formula, symmetry, system, theory, remark, result
alpha-Al₂O₃, -, "F_{O}–Hᵢ complex, total magnetic moment 1 μB for q = +1 and 0 μB for q = 0", r²SCAN, one charge is never the lowest (negative U), "mass-weighted structural difference ΔQ = (Σ mi ΔR_i²)^½ between charge states +1 and 0 4.14 amu^½ Å; max. atomic displacement, +1/0 1.20 Å"
clean GaAs(110), -, "C atom (bonded to 3 H and Si; one of 6 alike) of intact adsorbed SiMe3(NHSiMe3), areal coverage of 0.74 per square nanometer", PBEsol ΔSCF on r2SCAN+rVV10 geometries, not checked against measurements, core-level C 1s binding-energy shift (relative to C bonded to 3 H and Si in gaseous SiMe3(NHSiMe3)) 0.00 eV
prereaction complex for the insertion SiCl(CH₃)₃(g) + GeH₂(g) → CH₃Si(CH₃)₂GeH₂Cl(g), -, spin singlet, ωB97X-D3(BJ), -, "entropy minus the summed entropies of the isolated reactants, all at 1 bar and 298 K -130.7 J/(mol K); net charge of the first reactant fragment from Hirshfeld population analysis 0.19 e"
wurtzite ZnO, P63mc, "Re on Zn's site, net spin 2 μB at charge +3 and 3 μB at charge +2", HISS, such values missed their lab check, "vertical photoionisation energy for electron release from charge state +2 2.55 eV; vertical optical emission energy, defect to valence band, charge +2 before capture 0.91 eV"
monoclinic P21/c Hf₀.₅Zr₀.₅O₂ with 12.5% cation-site Sc doping and 3.12% of O sites vacant for charge compensation, -, "Hf₁₄Zr₁₄Sc₄O₆₂ SQS supercell, one configuration, matched to the polar phase's (001) plane at +2% biaxial strain, own lowest-energy orientation", HSE06 on r2SCAN+rVV10 geometries, not checked against measurements, relative energy with respect to the ferroelectric Pca2_1 film -89.4 meV per formula unit
aqueous cleavage of the Si-P bond of SiH2(OH)-PH2 (a cluster model of phosphorus-doped silicon) by F⁻ with NH4⁺, -, "with 3 extra water molecules treated explicitly, 1 mol L⁻¹ preassembled etchant, via an associative pathway", LC-ωPBE-D3(BJ)/SMD//B3LYP-D4, this method missed its lab check, Gibbs free energy of activation ΔG‡ at 25 °C for the greatest climb from the reactants or any previously reached minimum 55.8 kJ/mol; per-bond log10 TST rate (rate in s⁻¹) for 1 M preassociated etchant at T = 25 °C 3.0
Cl diffusion along the coincidence interface of Ir(111) with N-terminated wurtzite AlN(000-1), -, "matched at 4:3 surface cells, rotated by 30°, AlN strained by 1% and 1%", RPBE, the same calculation in r2SCAN missed its lab check; an idealized interface, segregation energy referenced to the solute's lowest-energy site in bulk Ir (negative values favor segregation) -2.61 eV
atom of hydrogen bound to the silicon-terminated (101̄2) face of NbSi₂ already covered with 7.8 CH₃O units per square nanometer, -, periodic surface cell of 1.53 square nanometres, rev-vdW-DF2, the surface itself rearranges, closest H(ads)–Si(surf) contact 1.74 Å; closest H(ads)–Nb(surf) contact 1.90 Å